DFT results

compound  space group  theory  result
LuInO3  Ibca  r2SCAN, for its lowest face  surface energy γ 1.05 J m-2; ionisation energy (IE) for this crystal face 6.06 eV
Sc₃RuC₄  Immm  r2SCAN, for its lowest face  surface energy γ 1.69 J m-2; electron work function 3.49 eV
GaPSe₂S₂  C2  r2SCAN+D3, for its lowest face  surface energy γ 0.48 J m-2; ionisation energy (IE) for this crystal face 6.27 eV
tetragonal Sr₃Ru₂O₇  -  r2SCAN, for its lowest face  surface energy γ 0.74 J m-2; electron work function 2.17 eV
Ti5CuSn3  P63/mcm  PBEsol, for its lowest face  surface energy γ 1.60 J m-2; electron work function 4.41 eV
SrLa5Se8  I-4  r2SCAN+rVV10, for its lowest face  surface energy γ 0.80 J m-2; electron work function 3.45 eV
Mn3FeGe2  Ibam  r2SCAN, for its lowest face  surface energy γ 0.98 J m-2; electron work function 4.14 eV
Ti₂Mo₂C₃  C2/m  r2SCAN, for its lowest face  surface energy γ 1.99 J m-2; electron work function 4.00 eV
Sc₂Cu₃  Cmcm  r2SCAN, for its lowest face  surface energy γ 1.25 J m-2; electron work function 3.36 eV
D019 Co₃Pt  P6₃/mmc  r2SCAN, for its lowest face  surface energy γ 2.09 J m-2; electron work function 4.96 eV
BaSn₂P₂  R-3m  r2SCAN, for its lowest face  surface energy γ 0.19 J m-2; ionisation energy (IE) for this crystal face 4.08 eV
Ti₃ZnN  Cmcm  r2SCAN, for its lowest face  surface energy γ 1.94 J m-2; electron work function 4.00 eV
PbY₂O₂  I4/mmm  r2SCAN+rVV10, for its lowest face  surface energy γ 0.95 J m-2; electron work function 3.42 eV
Sr₂Au₃Hg  Cm  r2SCAN+rVV10, for its lowest face  surface energy γ 0.74 J m-2; electron work function 2.82 eV
TiPt8  I4/mmm  r2SCAN+rVV10, for its lowest face  surface energy γ 2.26 J m-2; electron work function 5.48 eV
ScZr5N6  C2/m  r2SCAN, for its lowest face  surface energy γ 1.58 J m-2; electron work function 2.03 eV
TiNb₃C₄  Cmmm  r2SCAN, for its lowest face  surface energy γ 1.56 J m-2; electron work function 3.70 eV
CaNdNi₄P₄  P4/mmm  r2SCAN, for its lowest face  surface energy γ 0.98 J m-2; electron work function 3.70 eV
Ba2NbO4  I4/mmm  r2SCAN+rVV10, for its lowest face  surface energy γ 0.61 J m-2
Nd₅Tl₂Te₂  Cmce  r2SCAN+rVV10, for its lowest face  surface energy γ 0.61 J m-2; electron work function 3.50 eV
tetragonal tungsten bronze Ba₃Nb₅O₁₅  -  r2SCAN+rVV10, for its lowest face  surface energy γ 1.23 J m-2; electron work function 2.64 eV
NiIrO4  Cmmm  r2SCAN, for its lowest face  surface energy γ 0.77 J m-2; electron work function 6.83 eV
Ba₃In₂Sn₃  Cmcm  r2SCAN+rVV10, for its lowest face  surface energy γ 0.41 J m-2; electron work function 2.44 eV
Cr₄GeS₈  F-43m  r2SCAN, for its lowest face  surface energy γ 0.36 J m-2; ionisation energy (IE) for this crystal face 5.63 eV
Cu₂GeO₃  Cc  r2SCAN, for its lowest face  surface energy γ 0.12 J m-2; ionisation energy (IE) for this crystal face 5.03 eV
CuZn₂GaTe₄  I-42m  r2SCAN+rVV10, for its lowest face  surface energy γ 0.47 J m-2
Mn₂Pd₆Cu  P4₂/mnm  r2SCAN, for its lowest face  surface energy γ 1.53 J m-2; electron work function 4.78 eV
Sr₅Ga₂Bi  I4/mcm  r2SCAN+rVV10, for its lowest face  surface energy γ 0.60 J m-2; electron work function 3.47 eV
PbOs2O6  P-31m  r2SCAN, for its lowest face  surface energy γ 0.40 J m-2; ionisation energy (IE) for this crystal face 4.56 eV
YZr₂Sn  Cmcm  r2SCAN, for its lowest face  surface energy γ 0.80 J m-2; electron work function 2.90 eV
Li₃YCu₈  R3m  r2SCAN, for its lowest face  surface energy γ 1.18 J m-2; electron work function 3.91 eV
GaTi6N4  Cmcm  r2SCAN, for its lowest face  surface energy γ 1.68 J m-2; electron work function 3.46 eV